Simulation summary

According to r2SCAN, a P_Sc substitutional defect at the Σ3 (112)[1-10] symmetric tilt GB in Al3Sc (L1_2) (solute replacing Sc at 0.5 Å from the GB plane, coverage of 1 atom per 1.64 nm²) (remark: not checked against measurements; the solute relaxes over 1 Å off that site) has an energy of the segregated solute minus that of the solute on a substitutional site in bulk Al3Sc of -1.89 eV.
According to PBEsol, Sc-site Si at the commensurate Al3Sc(111)/TaN(0001) heterointerface, with TaN in the WC structure type and N-terminated (interfacial solute density of one atom per 0.87 nm², 1:4 surface cells in coincidence at 0°, TaN side strained by -1.6% and -1.6%) (remark: not checked against measurements; an idealized interface, with no sites tried inside the TaN) has a segregation energy at the most stable site, relative to a substitutional site in bulk Al3Sc (negative = favorable segregation) of -0.65 eV.
According to r2SCAN, Mn substituting for Sc at the coincidence interface of Al3Sc(111) with O-terminated α-quartz SiO2(0001) (substituting for Sc 1.1 Å from the interface plane, one solute atom per 0.87 nm², matched at 3:4 surface cells, rotated by 30°, SiO2 strained by 1.7% and 1.7%) (remark: not checked against measurements; an idealized interface, with no sites tried inside the SiO2; the partner has distorted; a lower structure may exist) has an energy of the segregated solute minus that of the solute on a substitutional site in bulk Al3Sc of 0.01 eV.
According to PBEsol, Si incorporated on an interfacial Al lattice site in a commensurate Al3Sc(111)/Ti(0001) heterostructure (one solute atom per 0.87 nm², with Ti strained -1.6% and -1.6% to fit a 1:4 surface-cell match at 0° rotation) (remark: not checked against measurements; an idealized interface, with no sites tried inside the Ti; a lower structure may exist; a lower, rearranged form isn't counted) has a segregation energy at the most stable site, relative to a substitutional site in bulk Al3Sc (negative = favorable segregation) of -0.43 eV.
According to r2SCAN, S incorporated on an interfacial Al lattice site in a commensurate Al3Sc(111)/Ru(0001) heterostructure (replacing one Al atom 3.3 Å from the interface, one solute per 0.87 nm², 3:13 commensurate surface cells, twist angle 16.1°, in-plane strains of 2.7% and 2.7% in Ru) (remark: not checked against measurements; an idealized interface, with no sites tried inside the Ru; the two sides sheared, so it depends on the coverage) has an energy of the segregated solute minus that of the solute on a substitutional site in bulk Al3Sc of -0.61 eV.
At the PBEsol level, Si at the Al site in the (111)-oriented Al3Sc/TiN coincidence-lattice interface with N-terminated TiN (interfacial solute density of one atom per 0.87 nm², 1:4 surface cells in coincidence at 0°, TiN side strained by -3.4% and -3.4%) (remark: not checked against measurements; an idealized interface, with no sites tried inside the TiN) shows a segregation energy at the most stable site, relative to a substitutional site in bulk Al3Sc (negative = favorable segregation) of -0.15 eV.